{"formula": "(100) surface of molybdenum, initially bare, with 2.5 sulfur atoms added per square nanometer", "case": "recoil ejection of Mo from the surface, one trajectory following a 7.046 eV push of Mo directly away from the surface along its normal, 9 Mo-Mo and 1 Mo-S bonds holding it, 0.98 Å beneath the uppermost atom, 0.79 nm² cell at 0 K", "xc": "r2SCAN molecular dynamics", "magnetic moment within the Mo's atomic spheres (at 162.98 fs) [μB]": 4.51, "magnetic moment within the Mo's atomic spheres (at 209.69 fs) [μB]": 4.54, "magnetic moment within the Mo's atomic spheres (at 260.65 fs) [μB]": 4.56}